Task: estimate the r²SCAN result for monoclinic Ag2Al2SeS3 [C2, no. 5].
Answer: r.m.s. amplitude of vibration of selenium parallel to the a axis at 298 K 0.137 Å, root mean square displacement (RMSD) of Se along the crystallographic b axis at 298 K 0.108 Å, rms displacement of Se along c at 298 K 0.113 Å, r.m.s. amplitude of vibration of sulfur parallel to the a axis at 298 K 0.112 Å, root mean square displacement (RMSD) of S along the crystallographic b axis at 298 K 0.110 Å and rms displacement of S along c at 298 K 0.110 Å

Q: What does r²SCAN give for hexagonal Sr3(BO3)As [P6_3/mmc, no. 194] (temperature: 600 K)?
A: The 50% quantile of the κL-weighted phonon frequency distribution is 58 cm^-1 and the 90% quantile of the κL-weighted phonon frequency distribution is 183 cm^-1.

Q: What does r2SCAN+U give for beta-manganese(IV) oxide [P4_2/mnm, no. 136]?
A: The first moment of the normalized manganese partial phonon density of states is 337 cm^-1 and the first moment of the normalized oxygen partial phonon density of states is 499 cm^-1.

Task: estimate the r2SCAN+rVV10 result for rhombohedral InGeTe3 [R-3, no. 148] (temperature: 300 K).
Answer: median mean free path of heat-carrying phonons 35 nm, median speed of heat-carrying phonons 1.7 km s⁻¹ and τ_median of heat-conducting phonons 18 ps